Formula; Functional; Remark; Result
amorphous B-N-C-H (29 at.% N, 26 at.% C and 5 at.% H, balance B, density 2.965 g/cm³); r2SCAN+rVV10; "a learned potential made the glass; the glass is under strong stress"; "vibrational specific heat (harmonic, T = 100 K) 0.0962 J/g·K; vibrational specific heat (harmonic, T = 150 K) 0.241 J/g·K; vibrational specific heat (harmonic, T = 200 K) 0.422 J/g·K; vibrational specific heat (harmonic, T = 250 K) 0.612 J/g·K; vibrational specific heat (harmonic, T = 300 K) 0.797 J/g·K; vibrational specific heat (harmonic, T = 400 K) 1.11 J/g·K"
amorphous Si0.63Ca0.37O1.63; r2SCAN+rVV10; a learned potential made the glass; "vibrational specific heat (harmonic, T = 500 K) 0.920 J/g·K; vibrational specific heat (harmonic, T = 600 K) 0.970 J/g·K"